Computed values

Q: What does harmonic transition-state theory on r2SCAN+rVV10//rev-vdW-DF2 give for the bond scission of adsorbed WOCl$_{2}$ that gives WOCl* and Cl* on tungsten (110) (remark: the same calculation in rev-vdW-DF2 missed its lab check on barriers)?
A: The log₁₀ of the forward rate constant k$_{f}$ (s⁻¹) at 200 °C is 9.9, the log₁₀ of the forward rate constant k$_{f}$ (s⁻¹) at 300 °C is 10.4, the log₁₀ of the forward rate constant k$_{f}$ (s⁻¹) at 400 °C is 10.7 and the log10(k$_{rev}$/s⁻¹) at 300 °C, per site at unit coverages is 2.9.